tetragonal NiPd4Cu5 (P4/mmm, No. 123) by DFT-r2SCAN → μ_0M_s 0.067 T, spin polarization P at the Fermi energy -50 %
monoclinic Tl2MgV3F12 (C2/m, No. 12) by r2SCAN+U → μ_0M_s 0.29 T, spin polarization P at the Fermi energy 100 %